Simulation summary

HSE06 on r2SCAN geometries gives a Ga atom (bonded to 4 O at 1.81 to 1.85 Å) in a-InGaZnO4 at a low density of 5.24 g/cm³ (melt-quench model no. 6, without defects) (remark: such values missed their lab check; a learned potential made the glass) a ⁷¹Ga C_Q of 11.2 MHz. HSE06 on r2SCAN geometries gives a Ga atom (bonded to 5 O at 1.82 to 2.10 Å) in Ga2O3 with an amorphous structure (melt-quench model no. 2, without defects) (remark: such values missed their lab check; a learned potential made the glass) a ⁷¹Ga C_Q of 15.3 MHz.